{"formula": "CdBe4Te5", "sg": "I-4, #82", "xc": "r²SCAN", "density [g/cm^3]": 5.27, "formation energy ΔEcp relative to the most competing phases [meV per atom]": 26, "atomization energy per atom [eV/atom]": 3.22}
{"formula": "Cu(BF4)F2", "sg": "P2_1/c, #14", "xc": "r²SCAN+rVV10", "density [g/cm^3]": 3.52, "formation energy ΔEcp relative to the most competing phases [meV per atom]": 30, "atomization energy per atom [eV/atom]": 4.30}
{"formula": "MgGa2I8", "sg": "C2/m, #12", "xc": "r²SCAN+rVV10", "density [g/cm^3]": 4.54, "formation energy ΔEcp relative to the most competing phases [meV per atom]": 6, "atomization energy per atom [eV/atom]": 2.50}
{"formula": "Hg3InAs3Se9", "sg": "I222, #23", "xc": "r²SCAN+rVV10", "density [g/cm^3]": 5.60, "formation energy ΔEcp relative to the most competing phases [meV per atom]": 42, "atomization energy per atom [eV/atom]": 2.61}
{"formula": "MgSn(BO3)2", "sg": "R-3, #148", "xc": "r²SCAN", "density [g/cm^3]": 4.51, "formation energy ΔEcp relative to the most competing phases [meV per atom]": -22, "atomization energy per atom [eV/atom]": 5.95}
{"formula": "TiTaAuN", "sg": "P-3m1, #164", "xc": "PBEsol", "density [g/cm^3]": 13.35, "formation energy ΔEcp relative to the most competing phases [meV per atom]": 59, "D(EF) [per eV per atom]": 0.73}
{"formula": "LuGaF6", "sg": "R-3, #148", "xc": "r²SCAN", "density [g/cm^3]": 5.15, "formation energy ΔEcp relative to the most competing phases [meV per atom]": 27, "atomization energy per atom [eV/atom]": 5.18}
{"formula": "W3TeSe5", "sg": "Cm, #8", "xc": "r²SCAN+rVV10", "density [g/cm^3]": 9.15, "atomization energy per atom [eV/atom]": 5.09}
{"formula": "FeNi5Ge3", "sg": "P63/mcm", "xc": "r²SCAN", "density [g/cm^3]": 8.92, "formation energy ΔEcp relative to the most competing phases [meV per atom]": 49, "atomization energy per atom [eV/atom]": 4.59, "D(EF) [per eV per atom]": 0.62}
{"formula": "h-BN-type magnesium oxide", "experiment": "MgO (Fm-3m): cohesive energy = 1000 kJ/mol, or 5.182 eV per atom; MgO (periclase, Fm-3m): density = 3.6 g/cm³ (specific gravity)", "xc": "r²SCAN", "density [g/cm^3]": 3.04, "formation energy ΔEcp relative to the most competing phases [meV per atom]": 62, "atomization energy per atom [eV/atom]": 5.19}
{"formula": "zinc chloride (ZnCl2)", "sg": "P-3m1, #164", "experiment": "ZnCl2 (phase not stated): density = 2.91 g/cm³, cohesive energy = 2.67 eV per atom", "xc": "r²SCAN+rVV10", "density [g/cm^3]": 3.60, "formation energy ΔEcp relative to the most competing phases [meV per atom]": 16, "atomization energy per atom [eV/atom]": 2.84}
{"formula": "NaPt8", "sg": "P-3m1, #164", "xc": "r²SCAN", "density [g/cm^3]": 19.12, "formation energy ΔEcp relative to the most competing phases [meV per atom]": 53, "atomization energy per atom [eV/atom]": 5.26, "D(EF) [per eV per atom]": 1.29}
{"formula": "cadmium (Cd)", "sg": "R-3m, #166", "experiment": "Cd (hcp, P63/mmc): density = 8.69 g/cm³ (293 K), cohesive energy = 1.16 eV per atom (0 K)", "xc": "r²SCAN+rVV10", "density [g/cm^3]": 8.69, "atomization energy per atom [eV/atom]": 1.31, "D(EF) [per eV per atom]": 0.322}
{"formula": "Co3Pt5", "sg": "Cmmm, #65", "xc": "r²SCAN", "density [g/cm^3]": 17.07, "formation energy ΔEcp relative to the most competing phases [meV per atom]": 18, "atomization energy per atom [eV/atom]": 5.46, "D(EF) [per eV per atom]": 0.62}
{"formula": "La5Ag2Sb", "sg": "I4/mcm", "xc": "r²SCAN+rVV10", "density [g/cm^3]": 7.03, "formation energy ΔEcp relative to the most competing phases [meV per atom]": 39, "atomization energy per atom [eV/atom]": 4.28, "D(EF) [per eV per atom]": 0.99}
{"formula": "CsTi20N24", "sg": "P-3m1, #164", "xc": "r²SCAN", "density [g/cm^3]": 4.37, "formation energy ΔEcp relative to the most competing phases [meV per atom]": 68, "atomization energy per atom [eV/atom]": 6.36, "D(EF) [per eV per atom]": 0.32}
{"formula": "ScHf7N10", "sg": "P1, #1", "xc": "r²SCAN", "density [g/cm^3]": 10.39, "atomization energy per atom [eV/atom]": 7.29, "D(EF) [per eV per atom]": 0.073}
{"formula": "MnCo5Pt4", "sg": "C2/m", "xc": "r²SCAN", "density [g/cm^3]": 14.24, "formation energy ΔEcp relative to the most competing phases [meV per atom]": 76, "atomization energy per atom [eV/atom]": 5.15, "D(EF) [per eV per atom]": 0.65}
{"formula": "In2Hf4N3", "sg": "P-3m1, #164", "xc": "r²SCAN", "density [g/cm^3]": 11.88, "formation energy ΔEcp relative to the most competing phases [meV per atom]": 62, "atomization energy per atom [eV/atom]": 6.27, "D(EF) [per eV per atom]": 0.35}
{"formula": "Ta2NbC2P", "sg": "P63/mmc", "xc": "r²SCAN", "density [g/cm^3]": 11.17, "atomization energy per atom [eV/atom]": 7.53, "D(EF) [per eV per atom]": 0.486}
{"formula": "Pd2PtAs6", "sg": "P2_1/c, #14", "xc": "r²SCAN+rVV10", "density [g/cm^3]": 8.79, "formation energy ΔEcp relative to the most competing phases [meV per atom]": 0, "atomization energy per atom [eV/atom]": 4.15, "D(EF) [per eV per atom]": 0.03}
{"formula": "Ni2TiSi2O8", "sg": "P21/c", "xc": "r²SCAN+U", "density [g/cm^3]": 4.14, "formation energy ΔEcp relative to the most competing phases [meV per atom]": 109}
{"formula": "ZrCoSi", "sg": "Pnma, #62", "xc": "r²SCAN", "density [g/cm^3]": 6.68, "formation energy ΔEcp relative to the most competing phases [meV per atom]": -37, "atomization energy per atom [eV/atom]": 5.84, "D(EF) [per eV per atom]": 0.45}
{"formula": "Cs2AgVTe4", "sg": "Fddd, #70", "xc": "r²SCAN+rVV10", "density [g/cm^3]": 5.01, "formation energy ΔEcp relative to the most competing phases [meV per atom]": 22, "atomization energy per atom [eV/atom]": 3.21}